{"formula": "ligand-exchange reaction (cod)Ru(CH₂CHCH₂)₂ + Al(CH₃)₃ → (cod)Ru(CH₂CHCH₂)(CH₃) + Al(CH₂CHCH₂)(CH₃)₂ in the gas phase", "case": "cod: 1,5-cyclooctadiene", "xc": "ωB97M-V//ωB97X-D3(BJ)", "remark": "not checked against measurements; part of the path wasn't followed, so the barrier may be higher", "relative enthalpy ΔH of the singlet TS in step 1 of 2 at 298 K (separated reactants as zero) [kJ/mol]": 97.8}
{"formula": "metathesis reaction ReF₆ + AlCl₃ → ReClF₅ + AlCl₂F in the gas phase", "xc": "PW6B95-D3(BJ)//ωB97X-D3(BJ)", "remark": "not checked against measurements; strong spin-orbit coupling is left out", "relative enthalpy of the transition state at 298 K, doublet path, step 1/2, versus separated reactants [kJ/mol]": -7.4}
{"formula": "gas-phase ligand exchange Rh(hfac)(CO)₂ + AlCl₃ → RhCl(CO)₂ + Al(hfac)Cl₂", "case": "hfac: hexafluoroacetylacetonate", "xc": "ωB97M-V//ωB97X-D3(BJ)", "remark": "not checked against measurements", "relative enthalpy ΔH of the singlet TS in step 2 of 2 at 298 K (separated reactants as zero) [kJ/mol]": -91.0}
{"formula": "gas-phase protolysis Ru(CH3)Cp(CO)2 + CH3OH → Ru(CH3O)Cp(CO)2 + CH4", "xc": "PBE0-D3(BJ)//ωB97X-D3(BJ)", "remark": "the same calculation in ωB97M-V missed its lab check on activation energies", "relative enthalpy ΔH of the singlet TS in step 1 of 2 at 298 K (separated reactants as zero) [kJ/mol]": 142.9}